Simulation summary

Task: estimate the SG4 result for MgAsP [I212121] (1 + 1 superlattice) (remark: doubtful).
Answer: relative permittivity εr (electronic contribution, averaged over directions) 10.85 and directionally averaged long-wavelength refractive index 3.293